When the (10-10) facet of Ni2Cu3Al3 (No. 189) (11.2 Å thick layer) is calculated with r²SCAN, the E_surf is 2.03 J/m2.